Calculated properties

With HSE, we obtain for Fr₂PCl₇ in Fm3̄m, #225 a calculated least direct gap of 2.33 eV, a calculated band gap with spin-orbit coupling of 1.84 eV and a calculated least direct gap with spin-orbit coupling of 2.32 eV.